{"compound": "α-quartz silicon dioxide", "system": "Hᵢ-Mg_Si associate, charge 0, spin 1/2, about C1 symmetry, nucleus: O with 2 Si at 1.61 Å, 2.62 Å from the atom with the most spin", "method": "HSE06 hybrid DFT", "Fermi contact hyperfine coupling a_iso of ¹⁷O [MHz]": -6.22, "anisotropic ¹⁷O hyperfine coupling constant b (A∥ = a + 2b) [MHz]": -2.49, "nuclear quadrupole coupling constant of ¹⁷O [MHz]": -5.28, "η_Q": 0.23, "spin density integrated over the atom's Voronoi cell [electrons]": 0.013, "PAW-sphere s spin population of the atom [electrons]": 0.001}
{"compound": "monoclinic HfO2", "space_group": "P21/c", "system": "Cr on Hf's site, charge +1, spin 1/2, about C1 symmetry, nucleus: O with 1 Cr at 1.77 Å and 2 Hf at 2.15 to 2.19 Å, 1.77 Å from the atom with the most spin", "method": "DD-PBE0 on HSE06 geometries", "Fermi contact hyperfine coupling a_iso of ¹⁷O [MHz]": 3.41, "anisotropic ¹⁷O hyperfine coupling constant b (A∥ = a + 2b) [MHz]": -12.4, "nuclear quadrupole coupling constant of ¹⁷O [MHz]": -3.86, "spin density integrated over the atom's Voronoi cell [electrons]": 0.014}